1. Ge(100)-(2×1), with one H on each dimer atom, etch step (*Ge)2(*GeH)GeBr + HF(g) → (*Ge)2GeBrF + *GeH2 (HF breaking the Ge-Ge dimer bond), 1.28 nm² cell: transition-state theory on HSE06-D3(BJ)//r2SCAN+rVV10 with a ωB97M-V cluster correction (remark: r2SCAN+rVV10 missed its lab check on barriers) log10 of the rate of crossing the barrier in s⁻¹ (from the gas at 1 Torr, per free site, 25 °C) -19.8, log10 of the rate of crossing the barrier in s⁻¹ (from the gas at 1 Torr, per free site, 250 °C) -9.9, log10 of the rate of crossing the barrier in s⁻¹ (from the gas at 1 Torr, per free site, 600 °C) -4.6, log10 of the rate constant of crossing the barrier in s⁻¹ (from the adsorbed state, 25 °C) -15.0, log10 of the rate constant of crossing the barrier in s⁻¹ (from the adsorbed state, 250 °C) -3.2, log10 of the rate constant of crossing the barrier in s⁻¹ (from the adsorbed state, 600 °C) 3.0
2. Ti-for-Ru substitution at the coincidence-site-lattice interface of RuAl(110) with O-terminated α-quartz SiO2(0001), most stable site, one solute atom per 1.26 nm², matched at 10:6 surface cells, rotated by 0°, SiO2 strained by 1.1% and -1%: r²SCAN (remark: an idealized interface, with no sites tried inside the SiO2; the partner has distorted; may not be fully relaxed; the host has moments that may be an artifact; the interface was relaxed in a higher electronic state) shortest Ti-Ru distance from the solute 2.43 Å, shortest Ti-Al distance from the solute 2.96 Å, Bader charge of the Ti solute 1.44 e, Hirshfeld magnetic moment of the Ti solute 0.04 μB, Voronoi volume of the Ti solute 14.7 Å³
3. amorphous In-Ga-Zn-O (In:Ga:Zn = 3:1:1), O atom (neighbours Ga at 1.84 Å (which has 4 O), Ga at 1.86 Å (4 O), In at 2.13 Å (5 O); 2.41 Å from the defect) at an O vacancy (charge +2; the missing O was bonded to 2 In and 1 Ga; nearest metals Ga at 2.1 Å, In at 2.2 Å, In at 2.3 Å, In at 3.1 Å and Zn at 3.4 Å): HSE06 ΔSCF on r2SCAN geometries (remark: not checked against measurements; a learned potential made the glass; without the cell's charged background, about 0.2 eV higher per unit of positive charge) core-level O 1s binding-energy shift (relative to its element's mean in the defect-free film) 0.65 eV
4. HfC in Fm-3m, Mn migration by the vacancy mechanism, on C's site, paired with a vacancy of C: RPBE on r2SCAN geometries (remark: not checked against measurements; activation energies built on it missed their lab check) migration barrier (in all three dimensions) 2.30 eV, top of the highest hop in which the guest moves (above the lowest guest-vacancy pair) 0.27 eV
5. amorphous In-Ga-Zn-O (In:Ga:Zn = 1:4:1), In atom (bonded to 5 O and 1 H; to 5 O without the defect; 2.10 Å from the defect) at interstitial H (charge -1; as H on metal; nearest metals In at 1.9 Å, In at 2.1 Å, Ga at 2.8 Å, In at 3.0 Å and Ga at 3.0 Å): LAK on r2SCAN geometries (remark: such values missed their lab check, which had only other elements; a learned potential made the glass; usually not the lowest form at this charge) quadrupole coupling C_Q of ¹¹⁵In 118 MHz
6. amorphous Ga2O3, O atom (bonded to 3 Ga; 3.92 Å from the defect) at an O vacancy holding one H (charge +1; as H on metal; the missing O was bonded to 3 Ga; nearest metals Ga at 1.8 Å, Ga at 2.2 Å, Ga at 2.3 Å, Ga at 3.1 Å and Ga at 3.6 Å): LAK on r2SCAN geometries (remark: such values missed their lab check; a learned potential made the glass) quadrupole coupling C_Q of ¹⁷O 5.04 MHz
7. adsorbed O3 on β-Si3N4(10-10) with surface densities of 4.5 nm⁻² NH2 and 4.5 nm⁻² NH, coverage 0.76 per nm², reacted: split into NOH2 (with NH2 from the surface, unbound) and O2 (on Si), 1 O-O bond opened: RPBE-D3//r2SCAN+rVV10 (remark: not checked against measurements; other products may be lower) reactive adsorption energy from the gas (negative if exothermic) -1.16 eV
8. a-In-Ga-O (cation ratio In:Ga = 2:1), In atom (bonded to 6 O; 3.76 Å from the defect) at an O vacancy with one H 2.6 Å away (charge -1; as H on metal; the missing O was bonded to 3 In and 1 Ga; the metals nearest to the vacant site are In at 1.7 Å, Ga at 2.2 Å, In at 2.2 Å, Ga at 2.5 Å and Ga at 3.5 Å): LAK on r2SCAN geometries (remark: such values missed their lab check, which had only other elements; a learned potential made the glass; metals trap two of the electrons, and in HSE06 such forms are almost never as stable as charge +1) quadrupole coupling C_Q of ¹¹⁵In 63 MHz
9. interface model 2 of SiO2 on Si(001), Si dangling bond (backed by three Si, a centre of the Pb family) near the interface, 1.2 Å into the Si from interface 2, total charge 0, reaction: Si-H + NH3 → Si-NH2 + H2: r2SCAN+rVV10 (remark: one path at one site in one model; the bonds that change differ from those named; the products have a lower arrangement; not checked against measurements) reverse barrier 0.59 eV, reaction energy (final less initial state) 1.40 eV
10. Si2N2O in Cmc2_1, orthorhombic, N_O-N_O, charge +1, spin 1/2, about Cs symmetry, nucleus: Si with 4 N at 1.69 to 1.84 Å, 2.7 Å from the atom with the most spin, mean of 2 alike: r2SCAN on HSE06 geometries net spin on the atom (in its Voronoi cell) 0.007 electrons
11. N substituting for O near the SiO2/GaN interfaces on both polar faces, 2.3 Å into the amorphous SiO2 from interface 1, the Ga face, (0001), of GaN against SiO2, at a site bonded to 2 Si: TASK (remark: one site in one model; the same calculation in HSE06 missed its lab check) transition level above valence band of GaN (0/-1) 1.18 eV
12. dissociation of adsorbed CH3OH into adsorbed CH2OH and H on Cl-precovered Rh(211) (5.6 Cl atoms per nm²), 1.07 nm² cell: rev-vdW-DF2 (remark: this method missed its lab check on clean surfaces' barriers; the barrier may be too high, as the path starts above the reactants' lowest state) activation barrier from the adsorbed reactant 0.78 eV, reverse activation barrier from the separately adsorbed products 0.57 eV, energy of the transition state less that on the clean surface, both relative to the gas 0.40 eV
13. Ir(111) slab with a p(2×2) array of O adatoms in threefold fcc positions (¼ monolayer), Ti atom (in Br3Ti; bonded to 3 Br, and to 2 O of the surface) of reacted TiBr4 (split into Br3Ti (on Ir and O) and Br (on Ir)), coverage 0.98 per nm²: RPBE ΔSCF on r2SCAN+rVV10 geometries (remark: its lab check passed, but had no case like this; its calibration, in a metal, may not carry over; other products may be lower; less sure for a transition metal in a compound) core-level Ti 2p3/2 binding energy (from the Fermi level, calibrated to one measured line) 455.21 eV
14. dimerized diamond(100)-(2×1) surface with a full monolayer of H, one per dimer atom, removal of one surface atom as CH(g), 1.01 nm² cell: r2SCAN+rVV10 (remark: not checked against measurements; an upper bound) removal energy (at the easiest site found, with any ligands taken from the surface) 10.74 eV
15. bixbyite In2O3 in Ia-3, Se on O's site, charge +4, Se relaxed off the site, like an interstitial beside a vacancy, no free-carrier scattering, 1e20 defects/cm³: r2SCAN + T-matrix and Boltzmann transport (remark: this method missed its lab check on dopants that give free carriers; the defect's scattering is probably a little low) lattice thermal conductivity at 300 K (with only the defect's force-constant change) 7.66 W/(m K)
16. clean Ru(0001) surface, band of the bend of CH bonded to two C and Ru (mixed with the bend of CH bonded to two C; skeletal bend at CH bonded to two C and Ru; the 5th highest in wavenumber of 6 such; 2 modes per cell) at the reacting site before the step C5H5* + H* → CpH (earlier: CpH dissociates at a bond to H), 1.0 nm² cell: rev-vdW-DF2 (remark: such values missed their lab check in r2SCAN+rVV10) harmonic wavenumber (intensity-weighted mean) 759 cm-1